Simulation summary

## TiAu6Ag (C2/m)
PBEsol results
volume per atom: 17 Å³ per atom

## Sr2SnCl8 (C2/m)
revTPSS results
volume per atom: 29 Å³ per atom